According to rigid-ion Morse (force field), Mg2CaZnO4 (Pmm2) (remark: doubtful: the cell and its end members may not have kept one structure) has a mixing enthalpy with respect to Pmmn MgZnO2 and Pmmn MgCaO2 of 62.49 meV/atom.